When the reaction O-Y(C5H5)2* + H2O → O-Y(C5H5)(OH)* + CpH (co-reactant's ligand exchange; following O-H* + YCp3 → O-Y(C5H5)2* + CpH; the grafted Y is bonded to one O and one OH of the surface) on α-cristobalite SiO2(101) surface with 4.9 single silanol groups/nm² (1.63 nm² cell) is calculated with transition-state theory on r²SCAN+rVV10 (remark: this method missed its lab check on barriers; the products lie above the transition state), the log_10 r for barrier crossing from the gas phase (r in s⁻¹ per unoccupied site, p = 1 Torr, T = 300 °C) is 3.0, the log_10 r for barrier crossing from the gas phase (r in s⁻¹ per unoccupied site, p = 1 Torr, T = 400 °C) is 2.9, the log10(k/s⁻¹) from the adsorbed state at 100 °C is 0.0, the log10(k/s⁻¹) from the adsorbed state at 200 °C is 2.4, the log10(k/s⁻¹) from the adsorbed state at 300 °C is 4.0 and the log10(k/s⁻¹) from the adsorbed state at 400 °C is 5.0.